DFT results

r²SCAN predicts that a Ru-for-In substitution (Ru(In)) in zinc-blende InP (charge +1, atom: In with 4 P at 2.55 to 2.63 Å, 4.1 Å from the defect) has an In Bader charge q (ground state) of 0.81 e and a Δq_Bader(In) relative to the pristine bulk of -0.01 e.